Computed values

crystal	case	functional	remark	optical (+1 → 0) transition level above the o-HfO2 VBM [eV]	energy gained by relaxing the defect in charge state 0 from the geometry of charge state +1 [eV]	optical (0 → +1) transition level above the o-HfO2 VBM [eV]	energy gained by relaxing the defect in charge state +1 from the geometry of charge state 0 [eV]	configuration coordinate displacement ΔQ for the +1/0 transition [amu^½ Å]
O vacancy near the interface of orthorhombic HfO2(100) on amorphous SiO2	in orthorhombic HfO2, 0.3 Å from interface 2, at a mixed 2Hf/1Si coordinated site	HSE06	one site in one model; a metastable level; a nearby site is lower; a lower state of another sort isn't counted; this method missed its lab check; includes rebonding	4.38	1.88	0.75	1.75	10.8